Simulation summary

## AgY2CuTe4 (P3m1)
HSE results
calculated least direct gap: 2.11 eV

## monoclinic C$_3$N (C2/m)
r²SCAN+rVV10 results
volume: 8 Å³ per atom

## orthorhombic cobalt vanadium oxide (CoVO$_4$) (Cmcm)
r²SCAN+U+rVV10 results
calculated least direct gap: 2.03 eV

## tetragonal HfGeF$_8$ (P4$_2$/m)
r²SCAN+rVV10 results
formation energy: -3.3 eV per atom

## monoclinic KTh$_2$SbTe$_3$ (Cc)
HSE results
calculated least direct gap: 1.10 eV

## FeMoO4 (I4_1/a, #88)
r²SCAN results
density: 5.49 g/cm³
energy above competing phases: 112 meV/atom
cohesive energy: 5.43 eV/atom
lab value: FeMoO4 (β (MnMoO4 type, monoclinic), C2/m): density 4.368 g/cm³ (X-ray density)

## monoclinic AgCO$_2$ (P2$_1$/c)
r²SCAN+rVV10 results
formation energy: -0.9 eV per atom
lab value: formation enthalpy -669 kJ/mol for Ag2C2O4

## tetragonal strontium manganese nickel antimonide (Sr$_2$Mn$_2$NiSb$_4$) (P4mm)
r²SCAN results
largest atomic moment: 4.12 μB
magnetisation: 0.00 T
size of the spin polarisation at Fermi level: 0.0 %
lead of parallel spins over the best other order: -233.9 meV per magnetic atom

## trigonal rubidium nickel carbide (Rb$_2$NiC$_2$) (P-3m1)
r²SCAN+rVV10 results
magnetic moment: 0.0 μB per atom

## double perovskite LiLa$_2$RuO$_6$
HSE results
calculated band gap: 2.6 eV

## ScBe2C2 (P63/mmc)
r²SCAN results
volume: 9 Å³ per atom

## KMn4AsTe3 (Cmcm)
r²SCAN+rVV10 results
volume: 30 Å³ per atom

## hexagonal intermetallic ScMgAl (P-62m)
r²SCAN results
volume: 21 Å³ per atom

## orthorhombic niobium cobalt carbide (NbCoC) (Pnma)
r²SCAN results
volume: 10 Å³ per atom

## monoclinic KAsSeS (Pm)
HSE results
calculated band gap: 0.9 eV

## orthorhombic LiAlSiO$_4$ (I2$_1$2$_1$2$_1$)
r²SCAN results
density: 2.95 g/cm³
energy above competing phases: 66 meV/atom
cohesive energy: 6.00 eV/atom
lab value: LiAlSiO4 (α-eucryptite): density 2.67 g/cm³